Calculated properties

r²SCAN+rVV10 gives a freestanding 7-cation-layer (010) slab cleaved from bulk C2/m β-Ga2O3 (indices defined for lattice constants 12.2, 3.0, 5.8 Å, nothing adsorbed) (remark: not checked against measurements) an average Bader charge per cation in cation layer 1 from each surface, both sides averaged of 1.89 e, an average Bader charge per cation in cation layer 2 from each surface, both sides averaged of 1.92 e, an average Bader charge per cation in cation layer 3 from each surface, both sides averaged of 1.95 e and an average Bader charge per cation in cation layer 4 from each surface, both sides averaged of 1.96 e. r²SCAN ΔSCF on r²SCAN+rVV10 geometries predicts that an N atom (bonded to 2 H and N) of intact adsorbed N2H4 on clean GaAs(110) surface (coverage 0.74 × 10¹⁴ cm⁻²) (remark: not checked against measurements) has a N 1s CLS vs. the N site with 2 H and one N as bonded neighbors in gas-phase N2H4 of -0.52 eV, an initial-state contribution to the N 1s core-level shift relative to N bonded to 2 H and N in gas-phase N2H4 of 1.60 eV and a core-hole screening contribution to the N 1s binding energy shift with respect to N bound to 2 H and another N in gaseous N2H4 of -2.12 eV. PBEsol on HSE06 geometries predicts that La_Al-O_i in sapphire (Al2O3) (charge +2, spin 1, about C1 symmetry, nucleus: O with 4 Al at 1.86 to 2.02 Å, 4.81 Å from the atom with the most spin) has an isotropic ¹⁷O hyperfine constant A_iso of -7.65 MHz, an A_dip(¹⁷O) (A∥ = A_iso + 2A_dip) of -10.0 MHz, an eQV_zz/h at the ¹⁷O nucleus of 1.20 MHz and a spin density integrated over the atom's Voronoi cell of 0.122 electrons. PBEsol on r²SCAN geometries gives Ti_Zr at the (111) CTB with a cation twin plane in cubic ZrN (space group No. 225) (remark: not checked against measurements) a segregation energy at the site closest to the fault plane (negative = bound) of 0.251 eV and a segregation energy at the lowest-energy site near the fault (negative = bound) of 0.038 eV. hybrid DFT (HSE06) gives S_O-Sn_Si in α-quartz SiO2 (space group No. 154) (charge -1, spin 1/2, about C1 symmetry, nucleus: Sn with 3 O at 1.98 to 2.01 Å and 1 S at 2.49 Å, part of the defect and with the most spin) (remark: the isotropic part lacks core polarization) a principal ¹¹⁹Sn hyperfine coupling constant of smallest magnitude of -12690 MHz, a ¹¹⁹Sn hyperfine A-tensor eigenvalue with the second-largest absolute value of -12770 MHz and a principal ¹¹⁹Sn hyperfine coupling constant of largest magnitude of -13275 MHz. hybrid DFT (HSE06) predicts that Cl on O's site in amorphous InGaZnO4 of low density (5.53 g/cm³) (at an O site originally bonded to Ga at 1.85 Å, Zn at 1.93 Å, In at 2.14 Å, Fermi level at the conduction band minimum, against ½Cl2 and ½O2) (remark: a learned potential made the glass; not checked against measurements; one site in one model; includes a lasting rearrangement of the glass) has a defect formation energy E^f[X^q] for q = +1 of 0.87 eV. HSE06 ΔSCF on r²SCAN geometries gives Ga_Si-O_C in 4H-SiC (4H polytype, charge -1, on the C site with 4 Si at 1.89 Å and the Si site with 4 C at 1.89 to 1.90 Å, atom: C with 3 Si at 1.84 to 1.85 Å and 1 Ga at 1.98 Å, 2.0 Å from the defect) (remark: such values missed their lab check) a C 1s binding energy shift with respect to the corresponding site in the pristine bulk of -0.93 eV and a C 1s core-level shift with respect to the site-averaged pristine bulk value of -0.91 eV. r²SCAN with a full core hole gives an O atom (neighbours In at 2.22 Å (which has 5 O), In at 2.24 Å (5 O), Ga at 2.24 Å (5 O), In at 2.30 Å (5 O); 2.42 Å from the defect) at an O vacancy (charge +2; the missing O was bonded to 2 In and 1 Ga; nearest metals In at 1.9 Å, In at 2.3 Å, Ga at 2.6 Å, Ga at 3.1 Å and In at 3.2 Å) in amorphous In-Ga-O with In:Ga = 1:1 (1 eV smearing, energy calibration from the experimental ZnO peak position) (remark: such values missed their lab check; a learned potential made the glass) an O K-edge onset energy (σ = 0.25 Mb) of 531.21 eV, a centre of gravity of the oxygen K-edge X-ray absorption spectrum over 528–548 eV of 537.88 eV, an O K-edge XAS peak position (1st of 2 peaks) of 532.4 eV and an O K-edge photoabsorption peak location (no. 2 of 2) of 535.6 eV. LAK on r²SCAN geometries predicts that an In atom (bonded to 5 O; 2.43 Å from the defect) at interstitial H (charge -1; as a hydroxyl; nearest metals In at 2.4 Å, In at 2.7 Å, In at 2.7 Å, In at 3.0 Å and Ga at 3.2 Å) in amorphous indium gallium zinc oxide with an atomic ratio of In:Ga:Zn = 3:1:1 (remark: such values missed their lab check, which had only other elements; a learned potential made the glass; the structure isn't a minimum in HSE06; it may ionize in a larger cell; metals trap two of the electrons, and in HSE06 such forms are almost never as stable as charge +1) has a ¹¹⁵In nuclear quadrupole coupling constant (C_Q) of -251 MHz. ωB97M-V/SMD//B3LYP-D4 gives TS1 for Si–Ge cleavage by HF in the SiGe cluster model SiF3-Ge(GeH3)3 in aqueous solution (3 further explicit waters, etchant at 1 mol/L, associative path; at this point: Si-F forms and H transfer) a Si(central)–Ge(leaving) Wiberg index of 0.92, an IAO charge on the central Si atom of 1.69 e, an intrinsic atomic orbital (IAO) charge of the departing germanium of -0.20 e and a Wiberg bond index of the forming Si–F bond of 0.15. r²SCAN+rVV10 gives a perovskite (SrZrO3)_8 cell with Mg occupying 1 and Ta occupying 2 of the Zr positions (lowest-energy arrangement identified, zero stress, space group P-1) (remark: not checked against measurements) an average bond length dav of Zr of 2.090 Å, a length of the shortest bond to any zirconium atom of 2.058 Å, an effective coordination number of Zr of 6, a maximum displacement of zirconium atoms from their ideal sites of 0.00 Å and a maximum displacement of oxygen atoms from their ideal sites of 0.52 Å. HSE06 on r²SCAN geometries gives an O atom (bonded to 1 In and 4 Zn; 2.83 Å from the defect) at an O vacancy holding one H (charge -1; as H on metal; the missing O was bonded to 2 In and 2 Zn; nearest metals Zn at 1.9 Å, In at 2.1 Å, In at 2.3 Å, Zn at 2.7 Å and Zn at 3.2 Å) in amorphous In-Zn-O with In:Zn = 1:2 (remark: such values missed their lab check; a learned potential made the glass; it may ionize in a larger cell; metals trap two of the electrons, and in HSE06 such forms are almost never as stable as charge +1) a ¹⁷O QCC (C_Q) of 1.18 MHz. r²SCAN on HSE06 geometries gives Os_Ti in rutile TiO2 (space group No. 136) (charge +1, spin 3/2, about D2h symmetry, nucleus: Ti with 6 O at 1.91 to 2.01 Å, 3.6 Å from the atom with the most spin, mean of 4 alike) (remark: not checked against measurements) a CQ(⁴⁷Ti) of -17.1 MHz. r²SCAN+rVV10 on rescaled rev-vdW-DF2 geometries predicts that Ru_Mo defect at a depth of 2.3 Å in Mo/Si-terminated tetragonal MoSi2(110) (remark: the same calculation in rev-vdW-DF2 missed its lab check on pure metals) has a substitution energy of Ru for Mo relative to bulk Ru and bulk Mo of 0.16 eV and an energy of the impurity at this site relative to the same kind of site 4.6 Å deep (negative means more stable here) of -0.25 eV. PBEsol on HSE06 geometries gives an O vacancy with added 2 F (charge 0; 0.5 Å into the amorphous HfO2 from the interface; nearest its centre are Hf at 1.3 Å, O at 1.4 Å and F at 1.8 Å) in a stack of a-HfO2/a-SiO2 stack (remark: atoms' shifts narrowly missed their lab check; one small model of the interface; includes a wider rearrangement of the stack) a defect-induced initial-state O 1s CLS of a single atom at 5.8 Å from the centre of the defect of 0.23 eV. PBE0-D3(BJ)/SMD//B3LYP-D4 with no outer waters predicts that the binding of C5H7NO4²⁻ to [Ga(H2O)6]³⁺ in water to give [Ga(C5H7NO4)(H2O)3]⁺ and 3 H2O (ligand, in any protonation state: L-glutamate) (remark: the same calculation in ωB97M-V/SMD missed its lab check; the method's mean absolute error on like measurements is 10.0 log units) has a decadic logarithm of the complexation constant at 25 °C of 32.9.